With N12, we obtain for TaNb$_{3}$B$_{4}$ (space group Cm) a density of electronic states g(E) within roughly 0.4 eV on either side of the Fermi level of 0.248 states/eV per atom.